{"compound": "TaWPt2", "space_group": "#123", "system": "(111)-oriented surface", "method": "DFT (r2SCAN)", "specific surface energy [J/m²]": 2.37}
{"compound": "RbLiO", "space_group": "#129", "method": "hybrid DFT (HSE06)", "heat of formation [eV/atom]": -1.34}